First-principles data

Compound; Space group; Case; Theory; Remark; Result
FeAsS; P21/c; N on S's site; r2SCAN with HSE06 band edges; further charges may be stable; "E_ZPL (hole capture, initial charge -1) 0.75 eV; dFC (hole capture, initial charge state -1) 0.17 eV; average vibrational quantum for hole capture by a center of charge -1 38 meV; Huang–Rhys factor (lower bound) for hole capture in the -1 charge state 4.4; classical hole capture barrier (q = -1) 0.51 eV; emission peak energy for radiative hole capture in charge state -1 0.58 eV"
EuCuO2; R-3m; (0001) surface, ending in half a plane of Cu over O; r²SCAN; -; half the trace of the surface stress tensor (tensile positive) 1.9 N/m
monoclinic HfO2; -; complex formed by Mg on the Hf site and Ta on the Hf site; r²SCAN; -; "(-1/-2) double acceptor level above the valence band 4.31 eV; (-2/-3) triple acceptor level above the valence band 4.77 eV"
Mg2ZnS3; Cc, No. 9; vacant Mg site, 4a site at (0, 0.08, 0); r2SCAN with HSE06 band edges; further charges may be stable; "ZPL position for electron capture by a center of charge -1 1.96 eV; reorganisation energy λ for electron capture by a centre of charge -1 0.53 eV; mean phonon energy ħω for electron capture at q = -1 33 meV; lower limit on the Huang–Rhys factor for electron capture by a center of charge -1 16.0; configuration-coordinate crossing-point barrier for electron capture by the -1 charge state 0.97 eV; photoluminescence peak energy for radiative recombination of a conduction-band electron with the defect in charge state -1 1.43 eV"
pyrite-type RuO2; -; neutral vacant O site, O-rich; r²SCAN; -; E_form 3.8 eV
cubic BaBiO3 (2 1 1) surface; Fm-3m, No. 225; top layer a half layer of O, then BaBiO; r²SCAN; -; electron work function 4.3 eV
Sr2InNbO6; P21/c; (001) surface, ending in 2 O over InNb, from the bulk band edges; HSE; -; IP 6.9 eV
YAgSn2Se4 (0 0 1) surface; P2/m, No. 10; top layer a half layer of Sn, then 2 Se, from the bulk band edges; HSE; -; CBM depth below vacuum 3.1 eV